First-principles data

When a Si dangling bond (backed by three O) with added H near the interface of SiO2 on Si(001) (model 4) (3.3 Å into the amorphous SiO2 from interface 1) is calculated with r2SCAN meta-GGA (remark: one site in one model; a lower structure may be missing; the same calculation in HSE06 missed its lab check), the binding energy (positive if bound) relative to interstitial H 4.5 Å into the amorphous SiO2 (Fermi level at the CBM of Si) is 3.41 eV.

We ran RPBE ΔSCF on r2SCAN+rVV10 geometries on a C atom (bonded to H and 2 C, and to Ru of the surface) of intact adsorbed hexafluoroacetylacetone (enol) on pristine RuAl(110) (coverage 1.00 per nm²) (remark: its lab check passed, but had no case like this) and found that its core-level C 1s binding energy (from the Fermi level, calibrated to one measured line) is 284.25 eV.

When the reaction O(g) → O(surface) on monolayer MoS₂ with 11.5 O per nm² adsorbed (1.40 nm² cell) is calculated with HSE06//r2SCAN+rVV10 (remark: not checked against measurements; a rebuilt layer, which a real surface needn't reach), the mean reaction energy (from zero up to this coverage) is -3.69 eV.

We ran r2SCAN meta-GGA on an O atom (bonded to 1 In and 2 Ga; 2.61 Å from the defect) at interstitial H (charge -1; as a hydroxyl; nearest metals Ga at 2.3 Å, In at 2.4 Å, Ga at 2.4 Å, Ga at 2.6 Å and In at 3.0 Å) in InGaZnO₄ in the amorphous state (remark: not checked against measurements; a learned potential made the glass; metals trap two of the electrons, and in HSE06 such forms are almost never as stable as charge +1; includes a lasting rearrangement of the glass; without the cell's charged background, about 0.2 eV higher per unit of positive charge; with the core hole its sign may differ) and found that its initial-state O 1s binding-energy shift (relative to its element's mean in the defect-free film) is -0.10 eV and its initial-state O 1s binding-energy shift (relative to the same atom without the defect) is -0.06 eV.

We ran HSE06 (relaxed in HSE06) on an interstitial N₂ molecule in amorphous In-Ga-Zn oxide (In:Ga:Zn = 3:1:2) (Fermi level at the conduction band minimum, against N2 gas) (remark: a learned potential made the glass; not checked against measurements; without dispersion) and found that its standard deviation over sites beside voids of the formation energy (charge 0) is 0.72 eV.

When F on O's site next to interstitial H in monoclinic HfO2 in P21/c (on the O site with 3 Hf neighbours at a mean 2.08 Å, net spin 1 μB at charge +1 and 0 μB at charge 0, in a metastable form at charge +1) is calculated with DD-r2SCAN + one-dimensional multiphonon theory with HSE06 coupling (remark: one charge is never the lowest (negative U); one vibration describes it poorly; the host also self-traps holes; such values missed their lab check badly, and real capture can be far faster), the direct multiphonon capture cross-section at 300 K (hole capture at charge 0) is 4.8e-18 cm².

We ran a mean-field microkinetic model on rev-vdW-DF2 (worse than guessing on published processes) on thermal atomic layer deposition of RhSi on Si-terminated MnP-type RhSi(011) (b < a < c) using Rh(acac)3 followed by SiH₃N(CH₃)₂ (doses: 10 Pa for 2 s then 100 Pa for 10 s, with 5 s purges, acac: acetylacetonate) (remark: this model missed its lab check; growth from the precursor alone may be false; the model has no sink for the precursor's carbon, so any that stays limits growth; no growth of RhSi, with solid C favoured; that may be false, as this functional puts deposition too far uphill; not yet steady) and found that its net Rh growth per cycle (200 °C) is 0.00 atoms/nm² and its net Si growth per cycle (200 °C) is 0.00 atoms/nm².

When Al self-diffusion along the coincidence interface of Al(111) with Ti-terminated TiN(111) (matched at 13:12 surface cells, rotated by 16.1°, TiN strained by -1.7% and -1.7%) is calculated with DFT (PBEsol) (remark: the same calculation in r2SCAN missed its lab check; an idealized interface), the migration barrier of the Al vacancy (along [-101]) is 0.43 eV, the migration barrier of the Al vacancy (along [1-21]) is 0.43 eV, the migration barrier of the Al self-interstitial (along [-101]) is 0.21 eV and the migration barrier of the Al self-interstitial (along [1-21]) is 0.21 eV.

We ran r2SCAN on r2SCAN+rVV10 geometries on a C atom (in C2H4O2; bonded to 3 H and C) of reacted acetic acid (turned into C3H7O2 (with CH3 from the slab, on Si)) on silylated SiO₂ (α-cristobalite, (101) face) with 2.4 –OSi(CH₃)₃ and 2.4 residual OH per nm² (coverage 0.61 per nm²) (remark: one of several forms of this termination; other products may be lower) and found that its Bader charge of C (ground state) is 0.00 e, its Bader charge of C (with the core hole, counting its charge) is -1.09 e and its adsorbate's gain of Bader electrons with the core hole (which overstates the charge transfer) is 0.25.

When an O atom (bonded to 2 In and 1 Ga; 3.75 Å from the defect) at an O vacancy holding one H (charge -1; as H on metal; the missing O was bonded to 2 In and 2 Zn; nearest metals In at 1.7 Å, Zn at 1.9 Å, Zn at 2.0 Å, Zn at 2.6 Å and Zn at 3.3 Å) in amorphous indium gallium zinc oxide with an atomic ratio of In:Ga:Zn = 1:1:2 is calculated with HSE06 on r2SCAN geometries (remark: such values missed their lab check; a learned potential made the glass; it may ionize in a larger cell; metals trap two of the electrons, and in HSE06 such forms are almost never as stable as charge +1; includes a lasting rearrangement of the glass), the quadrupole coupling C_Q of ¹⁷O is 3.83 MHz.

When Si0.5Ge0.5(100)-(2×1), with one H on each dimer atom, after adsorbing 3.3 O per nm² (1.23 nm² cell) is calculated with r2SCAN+rVV10 (remark: a rebuilt layer, which a real surface needn't reach; one random arrangement of the alloy), the mean Bader charge before the modification (surface Si bonded to 1 O of the added atoms) is 0.16 e, the mean Bader charge after the modification (surface Si bonded to 1 O of the added atoms) is 1.06 e, the mean length of the intact back bonds to Ge, Si before the modification (surface Si bonded to 1 O of the added atoms) is 2.383 Å and the mean length of the intact back bonds to Ge, Si after the modification (surface Si bonded to 1 O of the added atoms) is 2.365 Å.

We ran r2SCAN+rVV10 on a lone Mo ad-atom on Hf(0001) (remark: this method missed its lab check on metal adatoms; functionals disagree on its spin; the slab's magnetism may be an artefact) and found that its adsorption energy from the free atom (negative if bound) is -3.940 eV.